Simulation summary

[rMS-RPBEl] Fe (Fm-3m), +0.5% uniaxial strain along [111]: density of states within about 0.2 eV of the Fermi level = 0.939 states/eV per atom, mean Fermi velocity = 3.984 10⁵ m/s, spin polarisation near the Fermi level = -66.96 %
[HSE06] monoclinic BiSbTe3 (C2/m): density of states within about 0.2 eV of the Fermi level = 0.042 states/eV per atom